Within HSE06, an O–Ga defect pair (Oᵢ–Ga_Si) in 4H-SiC (P6₃mc) (4H polytype, charge 0, spin 1/2, on the quasi-cubic site of Si, about Cs symmetry, nucleus: C with 1 O at 1.35 Å and 2 Si at 1.81 Å, with the most spin) is found to have a ¹³C hyperfine tensor eigenvalue with the smallest absolute value of 11.5 MHz, an intermediate-magnitude principal value of the ¹³C hyperfine tensor of 14.9 MHz, an A(¹³C) principal value (largest in magnitude) of 213 MHz and a core-polarization correction to the ¹³C Fermi-contact hyperfine coupling of -76.4 MHz.
Within HSE06, an Al–Al defect pair (AlC–AlC) in C (Fd3̄m) (charge +1, spin 1/2, about Cs symmetry, nucleus: C with 4 C at 1.53 to 1.54 Å, 2.4 Å from the atom with the most spin, mean of 2 alike) is found to have a ¹³C hyperfine tensor eigenvalue with the smallest absolute value of 10.8 MHz, an intermediate-magnitude principal value of the ¹³C hyperfine tensor of 11.0 MHz, an A(¹³C) principal value (largest in magnitude) of 26.4 MHz and a core-polarization correction to the ¹³C Fermi-contact hyperfine coupling of -5.25 MHz.